DFT results

Calculations on NbVMoSi in #40 with optB88-vdW (remark: doubtful: it includes the strain energy of another functional's geometry) yield a formation energy referenced to the P42/mmc phases of V2MoSi and Nb2MoSi of 9.434 meV per atom.